Simulation summary

Q: What does r2SCAN ΔSCF on r2SCAN+rVV10 geometries give for a C atom (in C8H21HfN2O; bonded to 3 H and C; one of 4 alike) of the adsorbed product of the step O-Hf(NEt2)3* + H2O → O-Hf(NEt2)2(OH)* + HNEt2 (earlier: Hf(NEt2)4 binds at O-H and loses NEt2 as HNEt2) on surface-hydroxylated m-HfO₂(1̄11) (2.3 OH_t and 2.3 OH_br per nm²) (θ = 0.76 nm⁻²) (remark: not checked against measurements; the product may have lower forms)?
A: The core-level C 1s binding-energy shift (relative to C bonded to 3 H and C in gaseous Hf(NEt2)4) is -0.28 eV, the initial-state part of the C 1s shift (relative to C bonded to 3 H and C in gaseous Hf(NEt2)4) is 0.58 eV and the final-state (screening) part of the C 1s shift (relative to C bonded to 3 H and C in gaseous Hf(NEt2)4) is -0.86 eV.